Computed values

According to DFT-r2SCAN, the (100) face of scandium nitride (ScN) (Fm-3m) (15.7 Å slab, relaxed in the 1×1 cell, cut between atomic planes 2.25 Å apart, with Sc and N outermost on both sides) (remark: may be a surface state) has a depth of the highest filled level below the vacuum level of 3.69 eV.